First-principles data

1. ZrCr$_6$Si$_6$ (space group P6/mmm, no. 191): r2SCAN volume per atom 12.8 Å3/atom
2. GdFeO3-type bismuth manganite: r2SCAN+rVV10 volume per atom 11.8 Å3/atom
3. BaSi4O9 (space group P-6c2): r2SCAN+rVV10 volume per atom 12.2 Å3/atom
4. CaNiPd$_3$O$_8$ (space group R$\bar{3}$m, no. 166): r2SCAN volume per atom 13.4 Å3/atom